Simulation summary

bare anatase TiO2(101) slab, ordered monolayer of the amine C4H11N (R-NH2 → RNH2*, R = butyl), 3.45 molecules per square nanometre, with 2 in the computational cell; rev-vdW-DF2; number of gauche bonds in the tails: 0 per cell; mean number of bonds to the surface: 1 per molecule; mean bond length from the molecule's N to the surface's Ti: 2.31 Å
bare m-WO3(001) surface, ordered monolayer of the amine C12H27N (R-NH2 → RNH2*, R = dodecyl), 3.69 molecules per square nanometre, with 2 in the computational cell; rev-vdW-DF2; number of gauche bonds in the tails: 0 per cell; mean number of bonds to the surface: 1 per molecule; mean bond length from the molecule's N to the surface's W: 2.34 Å
bare rutile SnO2(110), ordered monolayer of the thiol C12H26S (R-SH → RS* + H*, R = dodecyl, H* on a surface anion), 2.33 molecules per square nanometre, with 1 in the computational cell; rev-vdW-DF2 (remark: sensitive to the slab's thickness); number of gauche bonds in the tails: 0 per cell; mean number of bonds to the surface: 1 per molecule; bond length from the molecule's S to the surface's Sn: 2.51 Å
bare Cu(111), ordered monolayer of the amine C4H11N (R-NH2 → RNH2*, R = butyl), 5.21 molecules per nm², 2 per cell; rev-vdW-DF2 (remark: not every molecule is bonded to the surface); number of gauche bonds in the tails: 0 per cell; mean number of bonds to the surface: 0.5 per molecule; bond length from the molecule's N to the surface's Cu: 2.15 Å
bare TiN(100), ordered monolayer of the alkyne C6H10 (R-C≡CH → RCC* + ½ H2, R = butyl), 3.74 molecules per nm², 1 per cell; rev-vdW-DF2; number of gauche bonds in the tails: 1 per cell; mean number of bonds to the surface: 1 per molecule; bond length from the molecule's C to the surface's Ti: 2.09 Å
adsorbate-free Ag(111) surface, ordered monolayer of the thiol C8H18S (R-SH → RS* + ½ H2, R = octyl), 5.56 molecules per square nanometre, with 2 in the computational cell; rev-vdW-DF2 (remark: without the metal adatoms that real thiolates bind); number of gauche bonds in the tails: 0 per cell; mean number of bonds to the surface: 2.5 per molecule; mean bond length from the molecule's S to the surface's Ag: 2.55 Å
Si(111), with one H on each top Si atom, ordered monolayer of the alkene C13H26 (Si-H* + R-CH=CH2 → Si-CH2CH2R*, R = undecyl), 5.21 molecules per nm², 2 per cell; rev-vdW-DF2; number of gauche bonds in the tails: 0 per cell; mean number of bonds to the surface: 1 per molecule; mean bond length from the molecule's C to the surface's Si: 1.94 Å
4H-SiC(0001), with one OH on each top Si atom, ordered monolayer of the aminosilane C22H49NSi (O-H* + R-SiMe2(NMe2) → O-SiMe2R* + HNMe2, R = octadecyl), 2.04 molecules per square nanometre, with 1 in the computational cell; rev-vdW-DF2 (remark: on the hexagonally stacked one of this polytype's two terraces); number of gauche bonds in the tails: 0 per cell; mean number of bonds to the surface: 1 per molecule; bond length from the molecule's Si to the surface's O: 1.68 Å
adsorbate-free W(110) surface, ordered monolayer of the carboxylic acid C12H24O2 (R-COOH → RCOO* + ½ H2, R = undecyl), 4.72 molecules per square nanometre, with 1 in the computational cell; rev-vdW-DF2; number of gauche bonds in the tails: 0 per cell; mean number of bonds to the surface: 2 per molecule; mean bond length from the molecule's O to the surface's W: 2.10 Å
bare m-HfO2(001) surface, ordered monolayer of the alcohol C4H10O (R-OH → RO* + H*, R = butyl, H* on a surface anion), 3.79 molecules per square nanometre, with 1 in the computational cell; rev-vdW-DF2; number of gauche bonds in the tails: 0 per cell; mean number of bonds to the surface: 2 per molecule; mean bond length from the molecule's O to the surface's Hf: 2.15 Å
bare α-Al2O3(0001), ordered monolayer of the amine C4H11N (R-NH2 → RNH2*, R = butyl), 3.41 molecules per nm², 2 per cell; rev-vdW-DF2; number of gauche bonds in the tails: 0 per cell; mean number of bonds to the surface: 1 per molecule; mean bond length from the molecule's N to the surface's Al: 2.00 Å
adsorbate-free Ru(0001) surface, ordered monolayer of the phosphonic acid C10H6F17O3P (R-PO(OH)2 → RPO3* + H2, R = 1H,1H,2H,2H-perfluorodecyl), 2.65 molecules per square nanometre, with 1 in the computational cell; rev-vdW-DF2; number of gauche bonds in the tails: 0 per cell; mean number of bonds to the surface: 3 per molecule; mean bond length from the molecule's O to the surface's Ru: 2.06 Å
adsorbate-free Mo(110) surface, ordered monolayer of the amine C4H11N (R-NH2 → RNH2*, R = butyl), 4.77 molecules per square nanometre, with 1 in the computational cell; rev-vdW-DF2; number of gauche bonds in the tails: 0 per cell; mean number of bonds to the surface: 1 per molecule; bond length from the molecule's N to the surface's Mo: 2.31 Å
adsorbate-free Co(0001) surface, ordered monolayer of the phosphonic acid C12H27O3P (R-PO(OH)2 → RPO3* + H2, R = dodecyl), 3.17 molecules per square nanometre, with 1 in the computational cell; rev-vdW-DF2; number of gauche bonds in the tails: 0 per cell; mean number of bonds to the surface: 4 per molecule; mean bond length from the molecule's O to the surface's Co: 2.01 Å
adsorbate-free Ta(110) surface, ordered monolayer of the thiol C4H10S (R-SH → RS* + ½ H2, R = butyl), 3.72 molecules per square nanometre, with 2 in the computational cell; rev-vdW-DF2; number of gauche bonds in the tails: 0 per cell; mean number of bonds to the surface: 4 per molecule; mean bond length from the molecule's S to the surface's Ta: 2.58 Å
bare Au(111), ordered monolayer of the thiol C11H24S (R-SH → RS* + ½ H2, R = undecyl), 4.58 molecules per nm², 1 per cell; rev-vdW-DF2 (remark: without the metal adatoms that real thiolates bind; without the herringbone reconstruction); number of gauche bonds in the tails: 0 per cell; mean number of bonds to the surface: 2 per molecule; mean bond length from the molecule's S to the surface's Au: 2.49 Å
uncoated Cu2O(111) substrate, ordered monolayer of the amine C18H39N (R-NH2 → RNH2*, R = octadecyl), 3.23 molecules per square nanometre, with 1 in the computational cell; rev-vdW-DF2 (remark: a non-stoichiometric surface may be more stable; includes a rearrangement of the surface); number of gauche bonds in the tails: 0 per cell; mean number of bonds to the surface: 1 per molecule; bond length from the molecule's N to the surface's Cu: 1.93 Å
bare m-ZrO2(-111) surface, ordered monolayer of the phosphonic acid C12H27O3P (R-PO(OH)2 → RPO3H* + H*, R = dodecyl, H* on a surface anion), 4.51 molecules per square nanometre, with 2 in the computational cell; rev-vdW-DF2 (remark: a proton has passed between the heads, so the equation gives their average form); number of gauche bonds in the tails: 0 per cell; mean number of bonds to the surface: 1.5 per molecule; mean bond length from the molecule's O to the surface's Zr: 2.18 Å
adsorbate-free Rh(111) surface, ordered monolayer of the thiol C4H10S (R-SH → RS* + ½ H2, R = butyl), 4.6 molecules per square nanometre, with 2 in the computational cell; rev-vdW-DF2; number of gauche bonds in the tails: 0 per cell; mean number of bonds to the surface: 2.5 per molecule; mean bond length from the molecule's S to the surface's Rh: 2.38 Å